DFT results

formula & space group & functional & theoretical minimum direct band gap [eV] & lab value \\
\hline
TiO2 & P6222, #180 & WC & 3.376 & TiO2 (anatase, I41/amd): smallest direct gap 3.5 eV \\